crystal	space group	system	method	remark	net spin moment [μB/atom]
Pu$_{4}$SeS$_{3}$	Pm$\bar{3}$m, No. 221	biaxial ε$_{∥}$ = +2.4%, (001) plane	SCAN+rVV10	-	2.91
LiCrTe$_{2}$	P$\bar{3}$m1, No. 164	uud state	PBE0	-	0.25
rock-salt CrC	-	biaxial ε$_{∥}$ = -2%, (001) plane	WC	doubtful	0.00
NdAuAl	P$\bar{6}$2m, No. 189	at the lattice parameters of NdCuAl	v2-sregTM	-	1.09
CoAu$_{2}$In$_{2}$	P3m1, No. 156	-	r2SCAN+SOC	-	0.30
VMnFe$_{4}$	F$\bar{4}$3m, No. 216	-	BEEF-vdW	doubtful	1.73
Fe$_{3}$SnSe$_{2}$	P6$_{3}$/mmc, No. 194	-	LDA	-	1.03
Sr$_{2}$Mn$_{4}$Si$_{3}$Ge	Amm2, No. 38	-	HSE06	-	1.40
FeCo2Pd5	Cmmm	-	HSE06	-	1.17
L12 PuAl$_{3}$	-	biaxial ε$_{∥}$ = +4.5%, (001) plane	rVV10	-	0.00
Ag3VSe4	Ima2	-	PBEsol	-	0.04
infinite-layer SrNiO$_{2}$	-	-	optB88-vdW	-	0.12